First-principles data

- L12 CuNi3(1 1 1), outermost layer CuNi3, subsurface CuNi3: r2SCAN Ni surface-atom displacement along the outward normal, referenced to the slab center -0.04 Å, Cu surface-atom displacement along the outward normal, referenced to the slab center 0.05 Å